Calculated properties

1. OH-terminated α-cristobalite SiO2(101) with 4.9 OH nm⁻² as single silanols, reaction Y-O-H* + LaCp3 → Y-O-La(C5H5)2* + CpH (next cycle's ligand exchange; following O-H* + YCp3 → O-Y(C5H5)2* + CpH and then O-Y(C5H5)2* + H2O → O-Y(C5H5)(OH)* + CpH and then O-Y(C5H5)(OH)* + H2O → O-Y(OH)2* + CpH; the grafted Y is bonded to three O and one OH of the surface), 1.63 nm² supercell: HSE06-D3(BJ)//r²SCAN+rVV10 (remark: a surface group had already gained or lost an atom, unlike in the equation; the starting fragment isn't quite the equation's) lowest unoccupied energy level of the product slab with respect to vacuum, without any gaseous by-product -1.42 eV
2. GaN(10-10), with one NH2 on each top Ga and one H on each top N, reaction N-GaMe2* + N → N-GaMe(CH2)* + NH (hydrogen abstraction by a radical; following N-H* + GaMe3 → N-GaMe2* + CH4; the grafted Ga is bonded to one N and one NH2 of the surface), 0.99 nm² cell: HSE06-D3(BJ)//r²SCAN+rVV10 lowest unoccupied energy level of the product slab with respect to vacuum, without any gaseous by-product -2.32 eV